crystal  method  remark  activation barrier from the adsorbed reactant [eV]
Mo(CH₂CHCH₂)(CO)* fragmentation step giving Mo(CO)* + CH₂CHCH₂* on an Mo(111) slab  r2SCAN+rVV10//rev-vdW-DF2  the same calculation in rev-vdW-DF2 missed its lab check; the saddle has no imaginary mode on a rigid slab; DFT didn't follow the whole path  0.66
Ru(CH₂CHCH₂)(a) → Ru(CH₂CCH₂)(a) + H(a) on the Ru(0001) facet  RPBE//rev-vdW-DF2  -  1.20